DFT results

DFT-PBE gives the (111) face of strontium iron hydride (Sr2FeH6) (space group No. 225) (8.6 Å film) (remark: doubtful) an electron affinity of 1.25 eV.

DFT-PBEsol gives the (11-20) face of AlN (aluminum nitride) (4.7 Å film) an electron affinity of 3.39 eV. As measured, AlN (wurtzite, P63mc) has an electron affinity of 1.9 eV (298 K).

PW91 predicts that a sheet of Ge6TeS5 has an electron affinity of 3.39 eV.

HSE06@PBE predicts that the (11-20) surface of Cd2SeTe (space group R3m) (6.7 Å film) has an electron affinity of 3.70 eV.

DFT-PBE gives the (010) surface of Ge5STe4 (space group Cm) (6.2 Å film) an electron affinity of 4.27 eV.

DFT-PBE predicts that the (11-20) face of 15R-zinc sulfide (3.8 Å film) has an electron affinity of 3.24 eV. Experimentally, ZnS (zincblende, F-43m) has an electron affinity of 3.9 eV.

DFT (LDA) gives the (11-20) face of NaNCO (space group No. 160) (6.9 Å film) an electron affinity of 1.91 eV.

r2SCAN+D3(BJ) predicts that a sheet of CdCl2 (cadmium chloride) (space group No. 166) (3 layers) has an electron affinity of 3.99 eV.

hybrid DFT (HSE06) predicts that the (10-10) face of scandium aluminum nitride (ScAlN2) (space group No. 166) (4.4 Å film) has an electron affinity of 2.94 eV.

revPBE predicts that the (11-20) face of Tl3AsSe3 (thallium arsenic selenide) (space group No. 160) (9.7 Å film) has an electron affinity of 3.23 eV.

PBE+D3 gives the (11-20) face of strontium zinc nitride (SrZn2N2) (space group No. 164) (7.1 Å film) an electron affinity of 3.01 eV.

PBE0@PBE gives a sheet of Ga2TeSe (space group No. 160) (2 layers) (remark: doubtful) an electron affinity of 3.28 eV.